Simulation summary

According to DFT (LDA), ScBiS3 (R3c) (remark: doubtful: it includes the strain energy of another functional's geometry) has an energy of formation of -1.2 eV per atom.
According to DFT (PBEsol), a 2D form of B2NSb (remark: without LO-TO splitting) has a top optical phonon of 1127 cm⁻¹.
According to DFT (PBEsol), Nb4Ga2BC (P-31m) has a volume of 14 Å³ per atom.
According to DFT (r2SCAN), PtGe3Ni2Si3 (Amm2) (P = 8 GPa) has a theoretical band gap of 0.0 eV.